Simulation summary

Formula & Space group & Theory & Near-Fermi-level density of states (DOS, window half-width ≈ 0.2 eV) [states/eV per atom] \\
\hline
ZrCu2Sn & P63/mmc & OFR2 & 0.226 \\